Calculated properties

Formula & Symmetry & Case & Theory & Remark & Result \\
\hline
the second intermediate in the aqueous cleavage of the Zn-O bond of Zn(OH)(H2O)2-OZn(OH)(H2O)2 (a cluster model of an oxide of In, Ga, Zn or Sn, such as IGZO or ITO) by H2PO4⁻ & - & 3 further explicit waters, etchant at 1 mol/L, a path on which the metal first binds the new group; at this point: with the bond whole and a new group other than water on the metal & ωB97M-V/SMD//B3LYP-D4 & - & Zn-O Wiberg bond order (bond to the leaving group) 0.07; intrinsic atomic orbital charge on the leaving O -0.86 e \\
diamond cubic silicon & - & B(Si)-Ga(Si) complex, μ_tot(q = 0) = 0 μB, μ_tot(q = -1) = 1 μB & HSE06 & the spin is unsure; from an extrapolated curve; such barriers missed their lab check, and real ones can be far lower & classical capture barrier from the configuration-coordinate curves (hole capture at charge -1) 0.00 eV \\
amorphous indium-zinc oxide (2:1 In:Zn) & - & O atom (bonded to 2 In and 2 Zn; 3.27 Å from the defect) at an O vacancy (charge 0; the missing O was bonded to 3 In; nearest metals In at 1.6 Å, In at 2.0 Å, In at 2.4 Å, Zn at 3.1 Å and In at 3.5 Å) & HSE06 on r2SCAN geometries & such values missed their lab check; a learned potential made the glass & quadrupole coupling C_Q of ¹⁷O -1.61 MHz \\
the reaction HCOOH* → HCOO* + H* on Ru(0001) precovered with 1.3 chd per nm² & - & 1.59 nm² cell, chd: 1,3-cyclohexadiene & harmonic transition-state theory on rev-vdW-DF2 & this method missed its lab check on clean surfaces' barriers; the search may have missed a lower arrangement of the layer & log10 of the forward rate constant in s⁻¹ (200 °C) 12.9; log10 of the forward rate constant in s⁻¹ (300 °C) 12.9; log10 of the forward rate constant in s⁻¹ (400 °C) 13.0; log10 of the backward rate constant in s⁻¹ (300 °C, per site at unit coverages) 2.4 \\
Bi at the Σ9 (114)[1-10] symmetric tilt grain boundary in fcc Cu & - & one solute atom per 1.08 nm² & PBEsol & only its sign in r2SCAN was checked against measurements & Rice-Wang change in the work of separation per solute atom (negative if embrittling) (solute left where the cleavage finds it) -1.27 eV \\
m-hafnium oxide & - & S(O)-Zr(Hf) complex, charge -1, spin 1/2, on the O site with 3 Hf at a mean 2.08 Å, about C1 symmetry, nucleus: Hf with 7 O at 2.05 to 2.25 Å, 3.3 Å from the atom with the most spin & PBEsol on HSE06 geometries & - & net spin on the atom (in its Voronoi cell) 0.038 electrons \\
diffusion of the pair of substitutional O and a vacancy on N sites along the Σ5 (310)[001] symmetric tilt grain boundary in rock-salt TiN & - & - & RPBE & not checked against measurements & segregation energy from the same defect in bulk TiN (negative if bound) -0.90 eV \\
bond-breaking step that turns adsorbed CH₂C into adsorbed CHC plus hydrogen adatom on Si/Ti-terminated Ti₅Si₃(0001) & - & - & harmonic transition-state theory on r2SCAN+rVV10//rev-vdW-DF2 & the same calculation in rev-vdW-DF2 missed its lab check on barriers; run without spin, with rev-vdW-DF2's change with spin added; the program warned about an electronic state; an adsorbed atom has sunk below the surface & log10 of the forward rate constant in s⁻¹ (200 °C) 8.3; log10 of the forward rate constant in s⁻¹ (300 °C) 9.1; log10 of the forward rate constant in s⁻¹ (400 °C) 9.7 \\
orthorhombic hafnium disilicide & Cmcm, no. 63 & C49 (axes c < a < b), (010)-plane shear along [100], relaxed shear with all other stresses zero & r2SCAN & - & strain normal to the plane (at 1.4% shear strain) 0.0 %; strain normal to the plane (at 3.5% shear strain) 0.2 %; strain normal to the plane (at 7% shear strain) 0.7 %; strain normal to the plane (at 10.5% shear strain) 1.5 %; strain normal to the plane (at 14% shear strain) 2.8 %; strain normal to the plane (at 17.5% shear strain) 4.7 % \\
orthorhombic Hf0.5Zr0.5O2(100) on amorphous SiO2 & - & Si atom (bonded to 4 O at 1.60 to 1.63 Å; 2.9 Å from the defect's centre; 4.3 Å into the amorphous SiO2 from the interface) at an O vacancy (charge +2; 1.9 Å into the amorphous SiO2 from the interface) in a stack & HSE06 & one small model of the interface; the alloy is an ordered stand-in; includes a wider rearrangement of the stack; atoms move off their sites; the defect has rebonded away from its first site & intrinsic-atomic-orbital (IAO) charge of Si (ground state) 1.82 e \\
pristine (0001) facet of hexagonal-phase La₂O₃ & - & O atom (bonded to C, and to 3 La of the surface) of intact adsorbed Mo(CO)6, at a coverage of 0.83/nm² & r2SCAN ΔSCF on r2SCAN+rVV10 geometries & its lab check passed, but had no case like this; the substrate's O line converged slowly; a bond of the surface opens & initial-state part of the O 1s shift (relative to the substrate's own line) 1.79 eV \\
cubic iridium & Fm-3m, no. 225 & Ti_Ir-H_i pair, 108-site cell, d_pair = 2.04 Å, 4 host neighbors in common, CN(H–Ir) = 5 & r2SCAN & - & shortest H-Ir distance 1.93 Å \\